{"compound": "the first intermediate in the aqueous oxidation of the Al-P bond of Al(OH)2(H2O)-PH2 (a cluster model of AlP) by H2O2", "system": "3 further explicit waters, etchant at 1 mol/L, multistep oxidation; at this point: with the bond whole and no new group other than water on the metal", "method": "B3LYP-D4/C-PCM", "Al–P distance to the leaving group [Å]": 2.464}